Calculated properties

orthorhombic ZnV₂O₆ (Pbcn) by Meep, on r²SCAN+U with the gap of HSE06 => polarization extinction ratio (PER) of the wire grid at 193 nm 29.3 dB, wire-grid transmission for the passed polarisation at 193 nm 28 %
triclinic Fe₇TaO₁₂ (P1) by Meep, on r²SCAN with the gap of HSE06 => polarization extinction ratio (PER) of the wire grid at 193 nm 34.3 dB, wire-grid transmission for the passed polarisation at 193 nm 28 %
zinc blende MnS by Meep, on r²SCAN with the gap of HSE06 => polarization extinction ratio (PER) of the wire grid at 193 nm 18.9 dB, wire-grid transmission for the passed polarisation at 193 nm 38 %
orthorhombic Ga₂Ti₂TaNbO₁₂ (Cmm2) by Meep, on r²SCAN with the gap of HSE06 => polarization extinction ratio (PER) of the wire grid at 193 nm 37.2 dB, wire-grid transmission for the passed polarisation at 193 nm 28 %
monoclinic SrCa₆Pd₃O₁₂ (C2) by Meep, on r²SCAN with the gap of HSE06 => polarization extinction ratio (PER) of the wire grid at 193 nm 49.3 dB, wire-grid transmission for the passed polarisation at 193 nm 27 %
ZnRh₂O₄ spinel by Meep, on r²SCAN with the gap of HSE06 => polarization extinction ratio (PER) of the wire grid at 193 nm 10.3 dB, wire-grid transmission for the passed polarisation at 193 nm 20 %
monoclinic BaSr₂Ca₂Ge₂N₆ (C2/m) by Meep, on r²SCAN with the gap of HSE06 => polarization extinction ratio (PER) of the wire grid at 193 nm 44.8 dB, wire-grid transmission for the passed polarisation at 193 nm 27 %
monoclinic CaAgI₃ (C2/c) by Meep, on r²SCAN with the gap of HSE06 => polarization extinction ratio (PER) of the wire grid at 193 nm 45.3 dB, wire-grid transmission for the passed polarisation at 193 nm 28 %
CoRuSi2 (P21), gap: HSE06, wavelength: 193, period: 100, width: 30, height: 150 by Meep, on r²SCAN with the gap of HSE06 => polarization extinction ratio (PER) of the wire grid at 193 nm 29.1 dB, wire-grid transmission for the passed polarisation at 193 nm 29 %
tetragonal Pt₄SeS₃ (I4̄2m) by Meep, on r²SCAN with the gap of HSE06 => polarization extinction ratio (PER) of the wire grid at 193 nm 36.1 dB, wire-grid transmission for the passed polarisation at 193 nm 27 %
Cd3Se4 (P-421m), gap: HSE06, wavelength: 193, period: 100, width: 30, height: 150 by Meep, on r²SCAN+D4 with the gap of HSE06 => polarization extinction ratio (PER) of the wire grid at 193 nm 27.5 dB, wire-grid transmission for the passed polarisation at 193 nm 28 %
CaBi2O4 (Pbam) by Meep, on r²SCAN+rVV10 with the gap of HSE06 => polarization extinction ratio (PER) of the wire grid at 193 nm 46.2 dB, wire-grid transmission for the passed polarisation at 193 nm 27 %